Calculated properties

Calculations on a Ge–Si defect pair (Ge_La–Si_La) in hexagonal lanthanum sesquioxide [P3̄m1] (charge -1, spin 1/2, about C1 symmetry, nucleus: Si with 4 O at 1.62 to 1.68 Å and 1 La at 3.22 Å, part of the defect, 4.25 Å from the atom with the most spin) with DD-PBE0 on HSE06 geometries (remark: this charge is never the stable one) yield a N↑ − N↓ in the atom's Voronoi cell of 0.002 electrons.
Calculations on the reaction Si-O + HCl → Si-Cl + H-O of one molecule with one Si-O bond in borophosphosilicate glass with three B and two P to 14 Si (modelled as Si28B6P4O75) (at one 1.61 Å bond picked as typical, with the attacked Si bonded to 4 O, and the leaving O to 2 Si at an angle of 150° to the bond) with r2SCAN+rVV10 (remark: the glass is a bond-switching model) yield a calculated Γ-point band gap of the cell before the molecule is introduced of 5.61 eV, a calculated zone-centre energy gap of the cell before the neighbouring molecule reacts of 5.63 eV, a calculated E_g(Γ) at the transition state of 5.41 eV and a calculated Γ-point band gap of the product supercell of 5.53 eV.